| crystal | symmetry | system | functional | remark | result |
|---|---|---|---|---|---|
| titanium disilicide | Cmcm | N interstitial migration | r²SCAN+rVV10 on rescaled r²SCAN geometries | not checked against measurements; an unconverged hop may be higher | Em in the (010) plane (w/o ZPE) 1.12 eV; Em in the (010) plane (incl. r2SCAN ZPE) 1.09 eV |
| Ga2O3 (amorphous) | - | O atom (bonded to 3 Ga; 3.76 Å from the defect) at an O vacancy (charge 0; the missing O was bonded to 2 Ga; nearest metals Ga at 1.4 Å, Ga at 1.6 Å, Ga at 2.7 Å, Ga at 3.6 Å and Ga at 3.6 Å) | LAK on r²SCAN geometries | such values missed their lab check; a learned potential made the glass; the sign means little, as η is near 1 | electric quadrupole coupling constant C_Q of the O-17 nucleus -4.78 MHz |
| α-cristobalite SiO2(101) slab with 4.9 single Si–OH groups per square nanometer of surface | - | reaction O-AlMe(OH)* + H2O → O-Al(OH)2* + CH4 (co-reactant's ligand exchange; following O-H* + AlMe3 → O-AlMe2* + CH4 and then O-AlMe2* + H2O → O-AlMe(OH)* + CH4; the grafted Al is bonded to one O and one OH of the surface), simulation cell of area 1.63 nm² | HSE06-D3(BJ)//r²SCAN+rVV10 | not checked against measurements | reaction energy after byproduct desorption, relative to the separated reactants -1.28 eV; E_rxn at the preferred site among those considered (non-interacting reactants to non-interacting products) -1.39 eV; energy of the adsorbed products relative to the separated reactants, prior to desorption -1.45 eV; desorption energy of the gaseous byproduct 0.17 eV |
| monoclinic hafnium(IV) oxide | P2_1/c | Se_O center, charge +1, spin 1/2, on the O site with 3 Hf at a mean 2.08 Å, about C1 symmetry, nucleus: O with 4 Hf at 2.17 to 2.27 Å, 2.81 Å from the atom with the most spin | r²SCAN on HSE06 geometries | this charge is never the stable one | ¹⁷O nuclear quadrupole coupling e²Qq/h -0.60 MHz; ∫(ρ↑ − ρ↓) dV over the atom's Voronoi cell 0.067 electrons |
| Si(110), with one H on each top Si atom, after replacing 4.8 H per nm² by I | - | 1.25 nm² cell | rev-vdW-DF2//r²SCAN+rVV10 | r2SCAN+rVV10 missed its lab check on level shifts | vacuum-level shift ΔE_vac from the unmodified surface, with the slab-interior potential as reference 0.48 eV |
| 2H-moly disulfide | - | Vac_Mo-P_S complex, 2H polytype, at the measured lattice, charge -3, atom: S with 1 P at 2.08 Å and 2 Mo at 2.42 Å, 1.9 Å from the defect | HSE06 ΔSCF on r²SCAN geometries | such values missed their lab check, which had only other elements; an unsure alignment | S 2p XPS chemical shift relative to the defect-free host -0.81 eV |
| c-boron nitride | - | Mg_B-C_N complex, spin-1/2 defect with charge -1 in a roughly C_3v configuration | DD-PBE0 on HSE06 geometries | - | integrated spin density summed over all B sites 0.03 electrons; integrated spin density summed over all C sites 0.64 electrons; integrated spin density summed over all Mg sites 0.09 electrons; integrated spin density summed over all N sites 0.24 electrons |
| HCOOH on Rh(211) with 5.6 preadsorbed Cl atoms per nm² | - | A = 1.07 nm² | r²SCAN+rVV10//rev-vdW-DF2 | the same calculation in rev-vdW-DF2 missed its lab check on clean surfaces; the slab's lower magnetic state isn't used | chemisorption or physisorption energy (negative if bound) -0.75 eV; ΔE_ads relative to the clean surface (positive = weaker adsorption) 0.44 eV |
| gallium monophosphide | - | Os_Ga center, charge 0, spin 1/2, about C3v symmetry, nucleus: Ga with 4 P at 2.36 to 2.37 Å, 3.93 Å from the atom with the most spin, mean of 3 alike | r²SCAN on HSE06 geometries | - | ∫(ρ↑ − ρ↓) dV over the atom's Voronoi cell 0.037 electrons |
| anatase TiO2 co-doped with 2 La and 1 W on Ti sites per 8 formula units | - | space group P1, fully optimized lattice, most stable atomic arrangement found | r²SCAN+rVV10 | not checked against measurements; the anatase cell is probably only metastable; the anatase cell is partly reconstructed; another form of the cell is lower in this method | titanium character of the conduction-band-edge states 0.43; tungsten character of the conduction-band-edge states 0.40; oxygen character of the conduction-band-edge states 0.17 |
| a-Si3N4 with 4.3 NH2/nm² and 4.3 NH/nm² | - | etch step (*N)Si(OH)3 + H2O(g) + H2O(g) → *NH + H2O(g) + Si(OH)4(g) (H2O breaking the last Si-N back bond, with a second H2O as the proton's relay; once the site has reacted with 2 H2O), four-coordinate Si site, Si-O = 1.62/1.64/1.64 Å and Si-N = 1.75 Å in the initial state, 1.75 Å bond dissociates, 1.16 nm² periodic cell | RPBE//r²SCAN+rVV10 | r2SCAN+rVV10 missed its lab check on barriers; a higher saddle may lie on the way; a lower path may exist; its edge-sharing tetrahedra may be unusually reactive; one patch of a glass that a learned potential made; one site of one small amorphous model; the surface is metastable, as it has a lower form | energy barrier from the adsorbed reactants to the transition state 2.64 eV; E(TS) − E(separated reactants) 2.19 eV; reverse activation energy relative to the adsorbed products 3.33 eV |
| non-crystalline In-Zn oxide of metal composition In:Zn = 1:3 | - | Zn atom (neighbours O at 1.97, 2.00 and 2.06 Å; H at 1.63 Å; nearest metal Zn at 2.89 Å; 1.63 Å from the defect) at an O vacancy with one H 3.4 Å away (charge -1; as H on metal; the missing O was bonded to 4 Zn; the metals nearest to the vacant site are In at 1.8 Å, Zn at 1.9 Å, Zn at 1.9 Å, Zn at 2.7 Å and Zn at 3.1 Å) | r²SCAN | not checked against measurements; a learned potential made the glass; it may ionize in a larger cell; metals trap two of the electrons, and in HSE06 such forms are almost never as stable as charge +1; without the cell's charged background, about 0.2 eV higher per unit of positive charge; with the core hole its sign may differ | initial-state ΔBE(Zn 1s) vs. the Zn mean in the defect-free film 0.56 eV; initial-state Zn 1s core-level shift (CLS) from the same atom's binding energy in the pristine structure 0.87 eV |